Computed values

According to BLYP, ZrBrCl (P4/nmm) (remark: doubtful) has a mean density of states in a window of roughly ±0.4 eV centred on E_F of 1.331 states/eV per atom.

At the DFT-LDA level, molybdenum incorporated on the iron sublattice (Mo(Fe)) (site 3 of 3) in Fe7Ru (P-6m2) (on 1 of 21 sublattice sites) (remark: doubtful) shows a mean density of states in a window of roughly ±0.4 eV centred on E_F of 1.250 states/eV per atom.

At the GFN1-xTB (tight binding) level, neutral oxygen at an interstitial site (O(i)) in Mo6SbS8 (R-3) (simulation box of 30 atoms) shows a mean density of states in a window of roughly ±0.4 eV centred on E_F of 0.535 states/eV per atom.

At the GGA-PBEsol level, neutral nitrogen at an interstitial site (N(i)) in spinel CuCr2Se4 (simulation box of 28 atoms) shows a mean density of states in a window of roughly ±0.4 eV centred on E_F of 0.289 states/eV per atom, a degree of spin polarisation around E_F of 67.64 %, a cell spin magnetic moment of 19.2 Bohr magnetons and a largest single-site spin moment (m_max) of 3.061 Bohr magnetons.

According to TPSS, manganese incorporated on the vanadium sublattice (Mn(V)) in Nb4VC2N3 (P-6m2) (on 1 of 4 sublattice sites) has a mean density of states in a window of roughly ±0.4 eV centred on E_F of 0.422 states/eV per atom, a degree of spin polarisation around E_F of -7.57 %, a cell spin magnetic moment of 1.446 Bohr magnetons and a largest single-site spin moment (m_max) of 0.926 Bohr magnetons.

At the r²SCAN level, TiFeO3 (R32) shows a mean density of states in a window of roughly ±0.4 eV centred on E_F of 0.353 states/eV per atom, a degree of spin polarisation around E_F of -98.31 % and a largest single-site spin moment (m_max) of 3.741 Bohr magnetons. Experiment gives TiFeO3 (ilmenite, R-3) an ordered moment of 4 μB (for Fe).

At the r2SCAN+rVV10 level, iodine incorporated on the bromine sublattice (I(Br)) in RuIrBr6 (P-31m) (on 1 of 18 sublattice sites) shows a mean density of states in a window of roughly ±0.4 eV centred on E_F of 0.330 states/eV per atom.

According to vdW-DF-cx, Heusler TiRu2Al (Fm-3m) (remark: doubtful) has a mean density of states in a window of roughly ±0.4 eV centred on E_F of 0.728 states/eV per atom.

According to r²SCAN, neutral hydrogen at an interstitial site (H(i)) in Hf2Ta3C5 (C2/m) (simulation box of 30 atoms) has a mean density of states in a window of roughly ±0.4 eV centred on E_F of 0.227 states/eV per atom.

According to DFT-LDA, WTe2 (Pmn21) has a mean density of states in a window of roughly ±0.4 eV centred on E_F of 0.304 states/eV per atom.

At the optB86b-vdW level, WCrN2 (R3) shows a mean density of states in a window of roughly ±0.4 eV centred on E_F of 0.675 states/eV per atom.

At the GGA-PBEsol level, a neutral N vacancy (next to 6 Ti) in HfZrTi4N6 (P-1) (24-atom cell) (remark: doubtful: it relaxed to a cell whose proportions differ from the given one's by over 8%) shows a mean density of states in a window of roughly ±0.4 eV centred on E_F of 0.392 states/eV per atom.

According to GGA-PBE, Li4PtPdGa2 (R3m) has a mean density of states in a window of roughly ±0.4 eV centred on E_F of 0.326 states/eV per atom.

At the DFT-LDA level, Bi substituting for S (site 2 of 4) in MoSTe (P3m1) (25% Bi) shows a mean density of states in a window of roughly ±0.4 eV centred on E_F of 0.289 states/eV per atom.

At the GGA-PBE level, antimony incorporated on the arsenic sublattice (Sb(As)) in lautite (CuAsS) (on 1 of 8 sublattice sites) shows a mean density of states in a window of roughly ±0.4 eV centred on E_F of 0.103 states/eV per atom.

At the r²SCAN level, ordered Ta0.5Nb0.5S2 (P2/m) shows a mean density of states in a window of roughly ±0.4 eV centred on E_F of 0.482 states/eV per atom.

According to GGA-PBEsol, bismuth incorporated on the germanium sublattice (Bi(Ge)) in IrPdGe (P4/nmm) (on 1 of 8 sublattice sites) has a mean density of states in a window of roughly ±0.4 eV centred on E_F of 0.691 states/eV per atom.

At the GGA-PBE level, K2WBr5Cl (I4mm) (remark: doubtful) shows a mean density of states in a window of roughly ±0.4 eV centred on E_F of 0.764 states/eV per atom.

At the r²SCAN level, tantalum incorporated on the titanium sublattice (Ta(Ti)) in TiNbGe4 (F222) (x_Ta = 25%) shows a mean density of states in a window of roughly ±0.4 eV centred on E_F of 0.348 states/eV per atom.

At the GGA-PBEsol level, silicon incorporated on the arsenic sublattice (Si(As)) (4-fold site) in FeNiAs4 (R-3m) (on 1 of 16 sublattice sites) shows a mean density of states in a window of roughly ±0.4 eV centred on E_F of 0.549 states/eV per atom.

At the MS2 level, Ba2BiPbO6 (C2/m) shows a mean density of states in a window of roughly ±0.4 eV centred on E_F of 0.092 states/eV per atom and a formation energy referenced to the C2/m phases of BaBiO3 and BaPbO3 of -10.55 meV/atom.

At the GGA-PBEsol level, kotulskite (PdTe) (P63/mmc) shows a mean density of states in a window of roughly ±0.4 eV centred on E_F of 0.503 states/eV per atom.

According to GGA-PBE, Hf2Ta3CN4 (Cm) has a mean density of states in a window of roughly ±0.4 eV centred on E_F of 0.338 states/eV per atom.

According to DFT-LDA, NiAs-type SnCu (P63/mmc) has a mean density of states in a window of roughly ±0.4 eV centred on E_F of 0.303 states/eV per atom.

According to MS2, orthorhombic dinickel silicide has a mean density of states in a window of roughly ±0.4 eV centred on E_F of 0.414 states/eV per atom.

At the GGA-PBE level, ordered Ti2Ga0.5Al0.5C (P-6m2) shows a mean density of states in a window of roughly ±0.4 eV centred on E_F of 0.396 states/eV per atom.

At the PBE+D3(BJ) level, arsenic incorporated on the sulfur sublattice (As(S)) (site 4 of 4) in NbMoS4 (P-3m1) (x_As = 12.5%) (remark: doubtful) shows a mean density of states in a window of roughly ±0.4 eV centred on E_F of 0.563 states/eV per atom.

At the PBE+D3(BJ) level, Au substituting for Sn (site 2 of 2) in PbSn2O3 (P21/m) (1 in 8) shows a mean density of states in a window of roughly ±0.4 eV centred on E_F of 0.111 states/eV per atom.

According to GGA-PBE, Mn2Co21B6 (Fm-3m) has a mean density of states in a window of roughly ±0.4 eV centred on E_F of 1.141 states/eV per atom, a degree of spin polarisation around E_F of -23.08 % and a largest single-site spin moment (m_max) of 2.390 Bohr magnetons.

According to r²SCAN, BaCuP (P63/mmc) has a mean density of states in a window of roughly ±0.4 eV centred on E_F of 0.144 states/eV per atom.

According to optB88-vdW, neutral molybdenum on the tungsten site (Mo(W)) in ordered W0.5Mo0.5N (P3m1) (biaxially strained by +1% in the (0001) plane, cell of 36 atoms) has a mean density of states in a window of roughly ±0.4 eV centred on E_F of 0.585 states/eV per atom.

According to GGA-PBE, germanium incorporated on the aluminum sublattice (Ge(Al)) (site 2 of 2) in D022 niobium trialuminide (on 1 of 27 sublattice sites) has a mean density of states in a window of roughly ±0.4 eV centred on E_F of 0.159 states/eV per atom.